DFT results

| Compound | Space group | System | Theory | Remark | ¹⁹⁷Au isotropic hyperfine coupling constant [MHz] | Dipolar part T of the ¹⁹⁷Au hyperfine coupling (A∥ = a_iso + 2T) [MHz] |
|---|---|---|---|---|---|---|
| diamond cubic Si | Fd-3m | Au on Si's site next to S on Si's site, charge +1, spin 1, about C3v symmetry, nucleus: Au with 3 Si at 2.40 Å and 1 S at 2.71 Å, part of the defect and with the most spin | DFT-HSE06 | transition-metal guests' couplings missed their lab check; the ground state is unsure; the orbital term is left out, and may be large | -54.0 | -11.2 |
| w-aluminium nitride | - | Au dopant on an Al site (Au_Al), charge 0, spin 1, about C1 symmetry, nucleus: Au with 4 N at 2.11 to 2.18 Å, part of the defect and with the most spin | PBEsol on HSE06 geometries | transition-metal guests' couplings missed their lab check; the orbital term is left out, and may be large | -41.7 | -5.80 |